First-principles data

Formula & Functional & Remark & Reaction energy for separately adsorbed reactants and products [eV] \\
\hline
reaction Rh(cyclo[CH2CHCHCHCHCH])(EtCp)* → Rh(EtCp)* + cyclo[CH2CHCHCHCHCH]* on Rh(111) & optB88-vdW//rev-vdW-DF2 & this method puts whole depositions too far uphill & -0.54 \\